{"compound": "In₃CuPt₂La₃(101̄0) surface", "space_group": "#189", "system": "13.3 Å film", "method": "r²SCAN+SOC", "N(E) within ~0.2 eV of EF [states/eV per atom]": 0.671}
{"compound": "PtPd2Ge4", "space_group": "R-3m", "system": "(11-20) surface, 9.8 Å film", "method": "r2SCAN meta-GGA", "N(E) within ~0.2 eV of EF [states/eV per atom]": 0.351}
{"compound": "TiTaV2O6", "space_group": "R3", "system": "Mo substituting for V (site 1 of 2), 1 in 8", "method": "r2SCAN meta-GGA", "unit-cell edge length a [Å]": 5.086, "c lattice constant [Å]": 14.46, "mean dopant–neighbour distance over the 6 closest atoms [Å]": 2.146, "relative change in mean atomic volume [%]": -0.137}
{"compound": "Ga₂Sr₃O₆", "space_group": "#139", "method": "DFT (PBEsol)", "formation energy per atom [eV/atom]": -2.51}
{"compound": "Ge3Si5", "space_group": "P-4m2", "system": "neutral Si-on-Ge antisite (site 1 of 2), 32-atom cell", "method": "HSE06 hybrid DFT", "calculated largest gap near EF [eV]": 1.089, "calculated energy gap between occupied and unoccupied states [eV]": 1.089}
{"compound": "TaCo5", "space_group": "Cmmm", "system": "(100) surface, 5.3 Å film", "method": "HSE06 hybrid DFT", "calculated electronic band gap [eV]": 0.00}
{"compound": "MoSc₂O₆(001) surface", "space_group": "#136", "system": "9.3 Å film", "method": "HSE06 hybrid DFT", "electron affinity [eV]": 2.23}
{"compound": "Y₃LaCa₄Te₇S", "space_group": "#8", "system": "far pair", "method": "HSE06 hybrid DFT", "remark": "doubtful: it includes the strain energy of another functional's geometry", "pair interaction energy (negative = attractive) [eV]": 0.060}
{"compound": "β-magnesium molybdate", "system": "Ti replacing Mg (site 2 of 2), 1 in 4", "method": "PBEsol+SOC", "total spin magnetic moment of the cell [μ_B]": 1.996, "largest local magnetic moment (spin contribution) [μ_B]": 0.752, "magnitude of the largest atomic orbital magnetic moment [μ_B]": 0.038}
{"compound": "Ni₂Co₅Rh", "space_group": "#59", "method": "PET-OMat-S (machine-learned potential)", "remark": "without LO-TO splitting", "highest-frequency Γ mode without LO–TO splitting [cm⁻¹]": 271}
{"compound": "Ni5Cu", "space_group": "P-6m2", "system": "(11-20) surface, 4.9 Å film", "method": "r2SCAN meta-GGA", "calculated electronic band gap [eV]": 0.00}
{"compound": "La3Cu2Zn7", "space_group": "C2/m", "system": "(100) surface, 8.8 Å film", "method": "r2SCAN meta-GGA", "N(E) within ~0.2 eV of EF [states/eV per atom]": 0.689}
{"compound": "NiPdGe", "space_group": "#129", "method": "r²SCAN+SOC", "N(E) within ~0.4 eV of EF [states/eV per atom]": 0.209}
{"compound": "CuNi₂Mn(100) surface", "space_group": "#139", "system": "7.2 Å film", "method": "DFT (PBEsol)", "total magnetic moment per atom [μB/atom]": 1.13}
{"compound": "GaInSb₂(110) surface", "space_group": "#26", "system": "7.7 Å film", "method": "r2SCAN meta-GGA", "electron affinity [eV]": 3.90}
{"compound": "InSiTe3", "space_group": "P-31m", "system": "sheet, 1 layer", "method": "GAM", "average electron effective mass [m_0]": 0.35}
{"compound": "Ti₅Si(100) surface", "space_group": "#65", "system": "7.8 Å film", "method": "vdW-DF-cx", "remark": "doubtful: it includes the strain energy of another functional's geometry", "γ_surf [J/m^2]": 2.14}
{"compound": "Pd₂La₂Ge(100) surface", "space_group": "#127", "system": "11.3 Å film", "method": "r2SCAN meta-GGA", "work function φ [eV]": 2.68}
{"compound": "SnGe2Si9", "space_group": "R3", "system": "N substituting for Ge (site 2 of 2), 1 in 8", "method": "HSE06 hybrid DFT", "calculated largest gap near EF [eV]": 0.695, "calculated energy gap between occupied and unoccupied states [eV]": 0.695, "total spin magnetic moment of the cell [μ_B]": 1, "largest local magnetic moment (spin contribution) [μ_B]": 0.269}
{"compound": "Cd5S3Te2", "space_group": "R3m", "system": "(11-20) surface, 8.6 Å film", "method": "DFT-LDA", "VBM depth below vacuum [eV]": 5.75}
{"compound": "PbS", "space_group": "P63/mmc", "method": "DFT (PBEsol)", "c44 [GPa]": 40.57, "Voigt-Reuss-Hill Poisson ratio ν_VRH": 0.302, "vL (polycrystal) [km/s]": 3.494, "polycrystalline shear wave velocity [km/s]": 1.861, "elastic-constant Debye temperature TD [K]": 208.9, "measured": "PbS (Fm-3m): transverse speed of sound 1900 m/s (300 K, ultrasonic pulse-echo); PbS (NaCl type, Fm-3m): longitudinal speed of sound 3460 m/s, or 3.46 km/s; PbS (cubic NaCl, Fm-3m): Debye temperature 225 K (calorimetric, 3-D Debye fit to heat capacity, 50 K to room temperature); PbS (rock salt, Fm-3m): Poisson's ratio 0.28 (ultrasonic sound velocity)"}
{"compound": "ZrHf₃SSe₇", "space_group": "#156", "system": "Sb replacing Se (site 7 of 7), 1 in 21", "method": "HSE06+D3(BJ)", "calculated energy gap between occupied and unoccupied states [eV]": 0.000}
{"compound": "ZnBa₃N₂O(110) surface", "space_group": "#123", "system": "8.6 Å film", "method": "DFT (PBEsol)", "VBM depth below vacuum [eV]": 2.41}
{"compound": "In₄Cu₃Ni₅", "space_group": "#156", "system": "Cd replacing In (next to 3 Cu, 3 In and 8 Ni), 1 in 12", "method": "DFT (PBEsol)", "N(E) within ~0.4 eV of EF [states/eV per atom]": 0.560}
{"compound": "chromium diarsenide(110) surface", "space_group": "#36", "system": "8.8 Å film", "method": "BLYP", "largest local magnetic moment (spin contribution) [μ_B]": 2.847}
{"compound": "RuLa(112̄0) surface", "space_group": "#194", "system": "7.3 Å film", "method": "HSE06 hybrid DFT", "N(E) within ~0.2 eV of EF [states/eV per atom]": 0.522}
{"compound": "AlSeCl", "space_group": "#156", "method": "HSE06+D3", "unit-cell edge length a [Å]": 3.782, "c lattice constant [Å]": 6.457, "density [g/cm3]": 2.935, "average nearest-neighbor distance ⟨dNN⟩ [Å]": 2.197, "Se–neighbour distance averaged over the 3 closest atoms [Å]": 2.430, "measured": "AlSeCl (monoclinic, P21/m): density 2.43 g/cm³"}
{"compound": "PtIr₂", "system": "(010) thin film, about 12 Å thick, with Co for the outermost Ir", "method": "DFT (PBEsol)", "N(E) within ~0.2 eV of EF [states/eV per atom]": 1.435, "spin polarization near the Fermi level [%]": -6.95, "largest local magnetic moment (spin contribution) [μ_B]": 1.708}
{"compound": "GaAgAu₂Ba", "space_group": "#119", "method": "r²SCAN+SOC", "N(E) within ~0.4 eV of EF [states/eV per atom]": 0.406}
{"compound": "ZrHfCa₂Sb₄", "space_group": "#10", "system": "neutral Sb-on-Hf antisite defect, 32-atom cell", "method": "r2SCAN meta-GGA", "N(E) within ~0.4 eV of EF [states/eV per atom]": 0.208}
{"compound": "Pd₃Se₄", "space_group": "#12", "method": "HSE06+D3(BJ)", "N(E) within ~0.4 eV of EF [states/eV per atom]": 0.322}
{"compound": "RuRh4Al5", "space_group": "P4/mmm", "system": "(101) surface, 11.7 Å film", "method": "HSE06 hybrid DFT", "work function φ [eV]": 3.77}